First-principles data

vacancy-compensated In-doped Pca2₁ HfO₂, In on 6.25% of cation sites and vacancies on 1.56% of O sites, (001) film at 0% biaxial strain, one quasi-random Hf30In2O63 cell, uniform polarization reversal with the polar and spacer layers swapping roles by HSE06 on r2SCAN+rVV10 geometries (remark: not checked against measurements) → ferroelectric switching barrier 66.1 meV per formula unit
Mg-substituted wurtzite GaN, 18.8% on cation sites, with 6.25% of N sites vacant to compensate, stress-free, one quasi-random Ga39Mg9N45 cell, lowest unconstrained path found for polarization reversal in 48 formula units by r2SCAN+rVV10 (remark: not checked against measurements) → ferroelectric switching barrier 84.2 meV per formula unit
polar orthorhombic (Pca21) HfO₂ with Sn on 6.25% of the cation sites, (111) film at +2% biaxial strain, one quasi-random Hf30Sn2O64 cell, lowest unconstrained path found for polarization reversal in 32 formula units by r²SCAN (remark: not checked against measurements) → ferroelectric switching barrier 45.3 meV per formula unit
polar Pca2₁ HfO₂ with anion-site N at 3.12% and charge-compensating O vacancies at 1.56% of the O sites, (111) film at -2% biaxial strain, Hf32O61N2 cell, uniform polarization reversal with oxygen crossing the cation planes, through Pbcm by GGA-PBEsol (remark: not checked against measurements) → ferroelectric switching barrier 168.0 meV per formula unit, total energy change on polarization reversal with the dopant configuration frozen 23.5 meV per formula unit, Ps = ΔP/2 along the c axis 66.2 μC/cm2
o-ZrO₂ (Pca2₁, polar), (011) film at +3% biaxial strain, uniform polarization reversal with the polar and spacer layers swapping roles by r2SCAN+rVV10 (remark: not checked against measurements) → ferroelectric switching barrier 38.9 meV per formula unit, Ps = ΔP/2 along the c axis 43.4 μC/cm2, out-of-plane Ps 29.8 μC/cm2
polar orthorhombic (Pca21) Hf0.5Zr0.5O2 with Ga on 12.5% of the cation sites and compensating vacancies on 3.12% of the O sites, (111) film at 0% biaxial strain, one quasi-random Hf14Zr14Ga4O62 cell, lowest unconstrained path found for polarization reversal in 32 formula units by r2SCAN+rVV10 (remark: not checked against measurements) → ferroelectric switching barrier 72.5 meV per formula unit
(Ca, Si)-codoped w-GaN with Ca on 16.7% and Si on 16.7% of cation sites, (0001) film at 0% biaxial strain, one quasi-random Ga32Ca8Si8N48 cell, uniform polarization reversal through the layered hexagonal structure by LDA (remark: not checked against measurements) → ferroelectric switching barrier 491.7 meV per formula unit, total energy change on polarization reversal with the dopant configuration frozen -2.5 meV per formula unit, Ps = ΔP/2 along the c axis 129.6 μC/cm2
vacancy-compensated Gd-doped Pca2₁ Hf₀.₇₅Zr₀.₂₅O₂, Gd on 12.5% of cation sites and vacancies on 3.12% of O sites, stress-free, one quasi-random Hf21Zr7Gd4O62 cell, uniform polarization reversal through the tetragonal structure by r2SCAN+rVV10 (remark: not checked against measurements) → ferroelectric switching barrier 39.9 meV per formula unit, total energy change on polarization reversal with the dopant configuration frozen 37.2 meV per formula unit, Ps = ΔP/2 along the c axis 36.7 μC/cm2
Sc- and V-codoped o-ZrO₂ (Pca2₁), Sc at 9.38% and V at 9.38% of the cation sublattice, stress-free, one quasi-random Zr26Sc3V3O64 cell, uniform polarization reversal with oxygen crossing the cation planes, through Pbcm by HSE06 on r2SCAN+rVV10 geometries (remark: not checked against measurements) → ferroelectric switching barrier 143.9 meV per formula unit
vacancy-compensated Sc-doped Pca2₁ HfO₂, Sc on 12.5% of cation sites and vacancies on 3.12% of O sites, (001) film at 0% biaxial strain, one quasi-random Hf28Sc4O62 cell, lowest unconstrained path found for polarization reversal in 32 formula units by LDA (remark: not checked against measurements; the path passes a structure below both polar states) → ferroelectric switching barrier 25.5 meV per formula unit
(Zn, Ti)-codoped w-AlN with Zn on 8.33% and Ti on 8.33% of cation sites, (0001) film at -1% biaxial strain, one quasi-random Al40Zn4Ti4N48 cell, uniform polarization reversal through the layered hexagonal structure by r²SCAN (remark: not checked against measurements) → ferroelectric switching barrier 434.6 meV per formula unit, total energy change on polarization reversal with the dopant configuration frozen 4.1 meV per formula unit, Ps = ΔP/2 along the c axis 135.4 μC/cm2
Zn- and W-codoped o-ZrO₂ (Pca2₁), Zn at 3.12% and W at 3.12% of the cation sublattice, stress-free, one quasi-random Zr30ZnWO64 cell, uniform polarization reversal through the tetragonal structure by LDA (remark: not checked against measurements) → ferroelectric switching barrier 31.5 meV per formula unit, total energy change on polarization reversal with the dopant configuration frozen -0.5 meV per formula unit, Ps = ΔP/2 along the c axis 55.8 μC/cm2